| Compound | Space group | Theory | Remark | E_form [eV per atom] |
|---|---|---|---|---|
| SnMoS4 | Imma | SevenNet-0 (machine-learned potential) | - | -0.51 |
| Cr4GeS8 | F-43m | PET-OMat-S (machine-learned potential) | - | -0.62 |
| Ti3Se2Te4 | P3m1 | LDA | doubtful: it includes the strain energy of another functional's geometry | -0.87 |
| SnGeSi3 | R3m | MACE-MPA-0 (machine-learned potential) | - | 0.11 |
| CSi2O6 | C222 | r2SCAN | - | -2.24 |
| NiGa2Se4 | I-42m | PBE | - | -0.42 |
| SiGe | Pm | PBE | - | 0.03 |
| ScMg2TaO6 | Pmm2 | PBEsol | - | -2.75 |
| InGa7Se8 | P3m1 | PBE+D3 | doubtful: it includes the strain energy of another functional's geometry | -0.59 |
| MgZn4O5 | C2/m | r2SCAN | - | -1.82 |
| Y2Pt2BiSb | R3m | MACE-MPA-0 (machine-learned potential) | - | -1.13 |
| Pt3TeSe5 | P3m1 | PBE+D3(BJ) | - | -0.37 |
| Fe2Co2PdNi3 | Pmm2 | LDA | doubtful: it includes the strain energy of another functional's geometry | -0.01 |
| Pt2SiGe | Pmc21 | LDA | doubtful: it includes the strain energy of another functional's geometry | -0.61 |
| TiNbO4 | P21 | PBE | - | -2.70 |
| MgZnAl4S8 | F-43m | PBEsol | - | -1.15 |